Simulation summary

Formula, Symmetry, Case, Functional, Remark, "Equilibrium activation energy of diffusion by Zr vacancies, from its most stable site (Zr-rich) [eV]", "Equilibrium activation energy of diffusion by Zr vacancies, from its most stable site (C-rich) [eV]"
ZrC, Fm-3m, "dissolved Nb, rich limits set by the pure elements or spontaneous vacancies, ignoring other compounds", r²SCAN, this method missed its lab check; this route is in doubt, 12.51, 11.37